Simulation summary

Calculations on vacancy-mediated nickel diffusion on the tantalum sublattice in rock salt TaC in #225 (path: the lowest for long-range travel) with r²SCAN (remark: a rival form or path lies close; not checked against measurements) yield a lowest principal value of the elastic dipole difference, saddle point minus orientation-averaged ground state (positive = expansive) of 2.3 eV, an intermediate principal component of the activation elastic dipole, saddle point minus orientation-averaged ground state (positive if it expands the crystal) of 12.2 eV and a maximum eigenvalue of the elastic dipole difference P_saddle − ⟨Pgs⟩, with ⟨ ⟩ the average over orientations (positive = expansive) of 25.9 eV.

Calculations on diffusion of interstitial beryllium in cubic ZnS (path: the lowest for long-range travel, charge +2) with r²SCAN (remark: not checked against measurements) yield a lowest principal value of the elastic dipole difference, saddle point minus orientation-averaged ground state (positive = expansive) of -1.9 eV, an intermediate principal component of the activation elastic dipole, saddle point minus orientation-averaged ground state (positive if it expands the crystal) of -0.2 eV and a maximum eigenvalue of the elastic dipole difference P_saddle − ⟨Pgs⟩, with ⟨ ⟩ the average over orientations (positive = expansive) of 4.0 eV.

With GGA-PBEsol, we obtain for vacancy-mediated sulfur diffusion on the silicon sublattice in 3C-SiC in #216 (path: the lowest for long-range travel, charge 0) (remark: not checked against measurements) a lowest principal value of the elastic dipole difference, saddle point minus orientation-averaged ground state (positive = expansive) of -10.1 eV, an intermediate principal component of the activation elastic dipole, saddle point minus orientation-averaged ground state (positive if it expands the crystal) of 0.9 eV and a maximum eigenvalue of the elastic dipole difference P_saddle − ⟨Pgs⟩, with ⟨ ⟩ the average over orientations (positive = expansive) of 14.7 eV.

Calculations on diffusion of interstitial iron in ZrSiO4 in #141 (path: the lowest for long-range travel along one line, charge +3) with r²SCAN (remark: the supercell may bias an open shell's anisotropy; not checked against measurements) yield a lowest principal value of the elastic dipole difference, saddle point minus orientation-averaged ground state (positive = expansive) of -1.7 eV, an intermediate principal component of the activation elastic dipole, saddle point minus orientation-averaged ground state (positive if it expands the crystal) of 1.2 eV and a maximum eigenvalue of the elastic dipole difference P_saddle − ⟨Pgs⟩, with ⟨ ⟩ the average over orientations (positive = expansive) of 3.5 eV.

Calculations on diffusion of interstitial hafnium in α-BeO (path: the lowest for long-range travel within one plane, charge +4) with HSE06 (remark: a rival form or path lies close; not checked against measurements) yield a lowest principal value of the elastic dipole difference, saddle point minus orientation-averaged ground state (positive = expansive) of -17.1 eV, an intermediate principal component of the activation elastic dipole, saddle point minus orientation-averaged ground state (positive if it expands the crystal) of 0.8 eV and a maximum eigenvalue of the elastic dipole difference P_saddle − ⟨Pgs⟩, with ⟨ ⟩ the average over orientations (positive = expansive) of 21.5 eV.

Calculations on vacancy-mediated titanium diffusion on the nickel sublattice in fcc Ni (path: the lowest for long-range travel) with RPBE (remark: this method missed its lab check) yield a lowest principal value of the elastic dipole difference, saddle point minus orientation-averaged ground state (positive = expansive) of -1.7 eV, an intermediate principal component of the activation elastic dipole, saddle point minus orientation-averaged ground state (positive if it expands the crystal) of 0.8 eV and a maximum eigenvalue of the elastic dipole difference P_saddle − ⟨Pgs⟩, with ⟨ ⟩ the average over orientations (positive = expansive) of 7.8 eV.

With HSE06, we obtain for diffusion of interstitial arsenic in 3C-GaP (path: the lowest for long-range travel, charge +1) (remark: a rival form or path lies close; not checked against measurements) a lowest principal value of the elastic dipole difference, saddle point minus orientation-averaged ground state (positive = expansive) of -8.6 eV, an intermediate principal component of the activation elastic dipole, saddle point minus orientation-averaged ground state (positive if it expands the crystal) of -2.1 eV and a maximum eigenvalue of the elastic dipole difference P_saddle − ⟨Pgs⟩, with ⟨ ⟩ the average over orientations (positive = expansive) of 8.0 eV.

With DD-r²SCAN, we obtain for vacancy-mediated germanium diffusion on the aluminum sublattice in B3 AlAs (path: the lowest for long-range travel, charge -2) (remark: not checked against measurements) a lowest principal value of the elastic dipole difference, saddle point minus orientation-averaged ground state (positive = expansive) of -3.6 eV, an intermediate principal component of the activation elastic dipole, saddle point minus orientation-averaged ground state (positive if it expands the crystal) of -1.8 eV and a maximum eigenvalue of the elastic dipole difference P_saddle − ⟨Pgs⟩, with ⟨ ⟩ the average over orientations (positive = expansive) of 5.1 eV.

With HSE06, we obtain for Zn migration by the interstitial mechanism in cubic BAs in F-43m (path: the lowest for long-range travel, charge +2) (remark: not checked against measurements) a lowest principal value of the elastic dipole difference, saddle point minus orientation-averaged ground state (positive = expansive) of -3.3 eV, an intermediate principal component of the activation elastic dipole, saddle point minus orientation-averaged ground state (positive if it expands the crystal) of 5.4 eV and a maximum eigenvalue of the elastic dipole difference P_saddle − ⟨Pgs⟩, with ⟨ ⟩ the average over orientations (positive = expansive) of 5.4 eV.

Calculations on diffusion of interstitial silver in rhombohedral perovskite LaAlO3 (path: the lowest for long-range travel, charge +2) with r²SCAN (remark: rough, as the host's stress is far from linear; the supercell may bias an open shell's anisotropy; depends on the cell's size; not checked against measurements) yield a lowest principal value of the elastic dipole difference, saddle point minus orientation-averaged ground state (positive = expansive) of 0.6 eV, an intermediate principal component of the activation elastic dipole, saddle point minus orientation-averaged ground state (positive if it expands the crystal) of 5.5 eV and a maximum eigenvalue of the elastic dipole difference P_saddle − ⟨Pgs⟩, with ⟨ ⟩ the average over orientations (positive = expansive) of 12.0 eV.

Calculations on diffusion of interstitial beryllium in tetragonal GeO2 (path: the lowest for long-range travel along one line, charge +2) with r²SCAN (remark: not checked against measurements) yield a lowest principal value of the elastic dipole difference, saddle point minus orientation-averaged ground state (positive = expansive) of -3.1 eV, an intermediate principal component of the activation elastic dipole, saddle point minus orientation-averaged ground state (positive if it expands the crystal) of 0.4 eV and a maximum eigenvalue of the elastic dipole difference P_saddle − ⟨Pgs⟩, with ⟨ ⟩ the average over orientations (positive = expansive) of 3.3 eV.

With GGA-PBEsol, we obtain for Cd migration by the vacancy mechanism in MgO in Fm-3m (path: the lowest for long-range travel, on Mg's site, paired with a vacancy of Mg, charge -2) (remark: not checked against measurements) a lowest principal value of the elastic dipole difference, saddle point minus orientation-averaged ground state (positive = expansive) of -1.1 eV, an intermediate principal component of the activation elastic dipole, saddle point minus orientation-averaged ground state (positive if it expands the crystal) of 1.9 eV and a maximum eigenvalue of the elastic dipole difference P_saddle − ⟨Pgs⟩, with ⟨ ⟩ the average over orientations (positive = expansive) of 14.9 eV.

With HSE06, we obtain for S migration by the interstitial mechanism in HfSiO4 in I41/amd (path: the lowest for long-range travel along one line, charge +2) (remark: not checked against measurements) a lowest principal value of the elastic dipole difference, saddle point minus orientation-averaged ground state (positive = expansive) of -9.3 eV, an intermediate principal component of the activation elastic dipole, saddle point minus orientation-averaged ground state (positive if it expands the crystal) of 6.8 eV and a maximum eigenvalue of the elastic dipole difference P_saddle − ⟨Pgs⟩, with ⟨ ⟩ the average over orientations (positive = expansive) of 11.2 eV.

Calculations on Br migration by the interstitial mechanism in theta-Al2O3 in C2/m (path: the lowest for long-range travel along one line, charge +1) with GGA-PBEsol (remark: not checked against measurements) yield a lowest principal value of the elastic dipole difference, saddle point minus orientation-averaged ground state (positive = expansive) of -9.9 eV, an intermediate principal component of the activation elastic dipole, saddle point minus orientation-averaged ground state (positive if it expands the crystal) of 5.0 eV and a maximum eigenvalue of the elastic dipole difference P_saddle − ⟨Pgs⟩, with ⟨ ⟩ the average over orientations (positive = expansive) of 10.1 eV.

Calculations on vacancy-mediated hafnium diffusion on the boron sublattice in BN in #216 (path: the lowest for long-range travel, charge -2) with GGA-PBEsol (remark: not checked against measurements) yield a lowest principal value of the elastic dipole difference, saddle point minus orientation-averaged ground state (positive = expansive) of -23.6 eV, an intermediate principal component of the activation elastic dipole, saddle point minus orientation-averaged ground state (positive if it expands the crystal) of 5.7 eV and a maximum eigenvalue of the elastic dipole difference P_saddle − ⟨Pgs⟩, with ⟨ ⟩ the average over orientations (positive = expansive) of 25.5 eV.

Calculations on diffusion of interstitial palladium in cubic Sc2O3 (path: the lowest for long-range travel, charge 0) with GGA-PBEsol (remark: a rival form or path lies close; not checked against measurements) yield a lowest principal value of the elastic dipole difference, saddle point minus orientation-averaged ground state (positive = expansive) of -3.0 eV, an intermediate principal component of the activation elastic dipole, saddle point minus orientation-averaged ground state (positive if it expands the crystal) of 3.7 eV and a maximum eigenvalue of the elastic dipole difference P_saddle − ⟨Pgs⟩, with ⟨ ⟩ the average over orientations (positive = expansive) of 12.8 eV.